Simulation summary

According to r2SCAN+D3(BJ)-ATM, a 2D sheet of SnPtSe4 in C2/m (2 layers) has a cleavage energy Ecl of 0.26 J/m².

At the PBE level, the (010) surface of Ga6PAs5 in Cm (6.1 Å film) shows a theoretical VBM–CBM gap of 0.39 eV.

At the HSE06+D3(BJ) level, the (10-10) surface of wurtzite InSb in P6_3mc (12.0 Å film) shows an ionization potential (IP) of 4.88 eV. In experiments on InSb (F-43m), the ionisation energy is 4.8 eV (sum of gap and electron affinity).

At the PBE+D4 level, V(Al)^{0} (site 1 of 3) in In2Al3As4Sb in Cm (30-atom cell) (remark: doubtful: the moment doesn't fit the electron count, so bands are partly filled on this k-mesh) shows a total magnetic moment per cell of 1.445 Bohr magnetons and a maximum local spin moment of 0.429 Bohr magnetons.